Computed values

r2SCAN molecular dynamics gives the recoil ejection of OH from the surface of α-cristobalite SiO2(101) with 4.9 F per nm², then modified (added HF: 0.6 per nm²) (kick along the outward normal to the group OH as a whole, which has 1 O-Si bond to the surface and whose O lies 0.61 Å below the highest atom, 1.63 nm² cell at 0 K) (remark: not checked against measurements) an estimated outward kinetic energy of the ejected OH after a recoil of 8.219 eV of 0.24 eV and an estimated outward kinetic energy of the ejected OH after a recoil of 8.671 eV of 0.88 eV.